DFT results

crystal; case; method; remark; result
the reaction Al(C2H5)2Cl* → Al(C2H5)2* + Cl* on Al-terminated NiAl(100); -; rev-vdW-DF2; this method missed its lab check; "activation barrier relative to the adsorbed reactant 0.14 eV; transition-state level on the energy profile, with the gas-phase reactant as zero -1.95 eV"
interstitial H near the HfO2/Si(001) interface; 0.1 Å into the amorphous HfO2 from interface 2, the lower (001) face of Si against HfO2, bonded to 2 Si at charge +1, bonded to 1 Si at charge -1, Fermi level at the VBM of Si, against H2 molecules; HSE; "one site in one model; not checked against measurements"; "formation energy of the +1 charge state 0.25 eV; formation energy of the -1 charge state 1.11 eV"
monoclinic HfO2(-111) after fluorination to a coverage of 18.3 F/nm²; one impact of a neutral 35 eV Ar atom, 0° incidence, targeted 0.1 Å from the highest atom, which is F, passing 0.08 Å from F 1.8 Å over the top and 0.69 Å from Hf level with the top, 0 K slab, z positive into the surface from the host's highest atom; r²SCAN molecular dynamics; "the total energy wasn't well conserved; one trajectory, not a mean"; "projectile KE after 1 fs 35.00 eV; projectile KE after 6 fs 34.85 eV; projectile KE after 11 fs 32.81 eV; projectile KE after 16.6 fs 19.60 eV; projectile KE after 19.4 fs 10.12 eV; projectile KE after 42.1 fs 0.22 eV"
reaction Al(CH3CH(CH2)CH3)3* + Ni(tmeda)Cl2* → Al(CH3CH(CH2)CH3)3Cl* + Ni(tmeda)Cl* on Al-terminated Ni2Al3(10-11); tmeda: tetramethylethylenediamine; optB88-vdW//rev-vdW-DF2; "the same calculation in rev-vdW-DF2 missed its lab check; the barrier may be far too high, as the path may not begin at the reactant's lowest pose; only an estimate, as no saddle converged"; activation barrier from reactants adsorbed at infinite separation 0.33 eV
bare Ta(110); ordered monolayer of the thiol C11H22S (R-SH → RS* + ½ H2, R = undec-10-enyl), 3.72 molecules per nm², 2 per cell; r²SCAN+rVV10 on rev-vdW-DF2 geometries; "this kind of calculation missed its lab check; such changes were mostly too negative"; coating-induced work function change -2.03 eV
Pca2₁ ZrO2 with 6.25% Sc on cation sites and 3.12% Cl on anion sites; zero pressure, single Zr30Sc2O62Cl2 SQS realization, uniform (no nucleation or domain walls) switching through the tetragonal phase; r²SCAN+rVV10; "this method missed its lab check; real films switch at far lower fields"; "Ec (intrinsic, max. path slope, forward) 11.6 MV/cm; intrinsic Ec from the steepest slope of the path (backward) 9.3 MV/cm"
an O vacancy near the interface of SiO2 on the polar faces of GaN; 3.0 Å into the amorphous SiO2 from interface 1, the Ga face, (0001), of GaN against SiO2, total charge 0, reaction: Si-Si + H2O → Si-OH + H-Si; r²SCAN; "one path at one site in one model; may include a change elsewhere in the stack; not checked against measurements"; "initial-state energy on the reaction path, measured from the bare neutral site and isolated H2O -0.76 eV; energy of the transition state with respect to the neutral site plus free H2O 0.24 eV; final-state energy on the reaction path, measured from the unreacted neutral site and isolated H2O -1.57 eV"
terbium-doped HfO2, antipolar orthorhombic phase (Pbca), 18.8% of cation sites doped, 4.69% of oxygen sites vacant as compensation; zero stress, one Hf26Tb6O61 special quasirandom structure (SQS); HSE06 on r²SCAN+rVV10 geometries; "not checked against measurements; a more distorted form of the stress-free antipolar phase is lower; 4f levels left out"; theoretical energy band gap (counting any defect levels) 5.57 eV